Computed values

Formula  Space group  Case  Theory  Volume [Å^3/atom]
Y2In2Ge2N  I4/mmm  -  r2SCAN  21
CuAl6  I4/mmm  -0.75% biaxial strain in the (001) plane  r2SCAN  15